DFT results

silanol-terminated SiO2(101) in the α-cristobalite structure, α_OH = 4.9 OH/nm² (single silanols only), reaction O-AlMeCl* + H2O → O-AlCl(OH)* + CH4 (co-reactant's ligand exchange; following O-H* + AlMe2Cl → O-AlMeCl* + CH4; the grafted Al is bonded to one O and one OH of the surface), 1.63 nm² cell by r²SCAN+rVV10 → lower bound on the transition state's imaginary frequency 1070 cm-1
amorphous Al2O3 with 7.2 OH per nm², reaction O-H* + HfCp(OMe)3 → O-Hf(C5H5)(OMe)2* + MeOH (HfCp(OMe)3 = (cyclopentadienyl)trimethoxohafnium), 1.11 nm² cell by r²SCAN+rVV10 (remark: one patch of a glass that a learned potential made; the slab has a lower form) → lower bound on the transition state's imaginary frequency 665 cm-1, zero-point correction to the transition-state energy (relative to the separated reactants) 0.05 eV
Si0.5Ge0.5(100)-(2×1), with one H on each dimer atom, etch step (*Ge)2(*GeH)Si(OH) + H2O(g) → (*Ge)2Si(OH)2 + *GeH2 (H2O breaking the Si-Ge dimer bond), at the Si that starts bonded to O at 1.66, Ge at 2.39, Ge at 2.39 and Ge at 2.46 Å, whose 2.46 Å bond breaks, 1.22 nm² cell by r²SCAN+rVV10 (remark: one random arrangement of the alloy; so low a frequency is only rough) → lower bound on the transition state's imaginary frequency 181 cm-1
Si(100)-(2×1), with one H on each dimer atom, etch step (*Ge)2(*GeH)SiF + HF(g) + H2O(g) → (*Ge)2SiF2 + *GeH2 + H2O(g) (HF breaking the Si-Ge dimer bond, with H2O as the proton's relay; Ge in place of three of the site's Si neighbours), 1.18 nm² cell by r²SCAN+rVV10 (remark: the saddle covers only a later part of the step) → lower bound on the transition state's imaginary frequency 321 cm-1
β-Si3N4(0001) surface with 6.0 NH2 groups and 6.0 NH groups per nm², etch step (*N)2(*NH)Si(OH) + HCl(g) → (*N)2(*NH)SiCl + H2O(g) (HCl replacing OH), 1.50 nm² cell by r²SCAN+rVV10 (remark: so low a frequency is only rough) → lower bound on the transition state's imaginary frequency 191 cm-1
OH-covered a-InGaZnO4 with 6.9 OH nm⁻², reaction O-Zr(NEtMe)3* + H2O → O-Zr(NEtMe)2(OH)* + HNEtMe (co-reactant's ligand exchange; following O-H* + Zr(NEtMe)4 → O-Zr(NEtMe)3* + HNEtMe; the grafted Zr is bonded to one O and one OH of the surface), 1.16 nm² cell by r²SCAN+rVV10 (remark: one patch of a glass that a learned potential made) → lower bound on the transition state's imaginary frequency 282 cm-1